alpha-quartz SiO2 in P3221, H-C pair (H_i–C_O), charge 0, spin 1/2, about C1 symmetry, nucleus: O with 2 Si at 1.60 to 1.62 Å, 2.75 Å from the atom with the most spin; DD-PBE0 on HSE06 geometries; ¹⁷O isotropic hyperfine coupling constant -11.2 MHz; ¹⁷O axial hyperfine parameter b with A∥ = a + 2b -2.91 MHz; electric quadrupole interaction constant eQV_zz/h of O-17 -5.14 MHz; Voronoi spin population of the atom 0.017 electrons
monoclinic HfO2 in P21/c, Mo dopant on a Hf site (MoHf), charge +1, spin 1/2, about C1 symmetry, nucleus: O with 1 Mo at 2.05 Å and 3 Hf at 2.18 to 2.29 Å, 2.05 Å from the atom with the most spin; r2SCAN on HSE06 geometries (remark: in a test radical the isotropic part was over 25% off the all-electron value); ¹⁷O isotropic hyperfine coupling constant -1.40 MHz; ¹⁷O axial hyperfine parameter b with A∥ = a + 2b -3.44 MHz